First-principles data

When Ba2MnN3 [No. 2] (constrained to the Ca2MnN3 lattice) is calculated with GGA-PBEsol, the mean distance to the closest neighbouring atom is 1.934 angstrom and the average Ba-site bond length (7 nearest neighbors) is 2.602 angstrom.

We ran HSE on Al8CN4S2Si [No. 38] (uniaxial strain ∥ [100]: -4.5%) and found that its calculated band-gap energy is 0.0 eV.

We ran PBEsol+SOC on FeRh3 [No. 194] (remark: not the ground state) and found that its net magnetic moment μ is 0.8 μB per atom.

We ran rev-vdW-DF2 on Nb3S7TeW [No. 6] (-1.2% (001) biaxial strain) and found that its V/N is 20 Å^3/atom.